* Ag₂BeSiTe₄ in I4̄, carriers: holes: HSE06 with spin-orbit coupling where it matters, averaged at 300 K, over all directions mean hole mass in HSE06 0.40 mₑ
* CdBeSe₂ in I4̄2d: HSE06 with spin-orbit coupling where it matters, averaged at 300 K mean hole mass in HSE06 0.67 mₑ
* CdSiP2 in Pna21, carriers: holes: HSE06 with spin-orbit coupling where it matters, averaged at 300 K, over all directions mean hole mass in HSE06 0.50 mₑ; vs experiment: CdSiP2 (chalcopyrite, I-42d): hole mass = 0.7 m_e
* ordered BeSe₀.₅S₀.₅ in P6₃mc: HSE06 with spin-orbit coupling where it matters, averaged at 300 K, over all directions mean hole mass in HSE06 0.57 mₑ
* ZnBeTe₂ in I4̄2d: HSE06 with spin-orbit coupling where it matters, averaged at 300 K, over all directions mean hole mass in HSE06 0.42 mₑ
* Sr15SnW8O40 in P1, carriers: both: HSE06 with spin-orbit coupling where it matters, averaged at 300 K, over all directions mean hole mass in HSE06 32.53 mₑ
* HgAl₂Te₄ in I4̄2m, carriers: holes: HSE06 with spin-orbit coupling where it matters, averaged at 300 K, over all directions mean hole mass in HSE06 0.45 mₑ
* Li₁₁CuMo₆O₂₄ in P1, carriers: holes: HSE06 with spin-orbit coupling where it matters, averaged at 300 K, over all directions (remark: or more) mean hole mass in HSE06 50.00 mₑ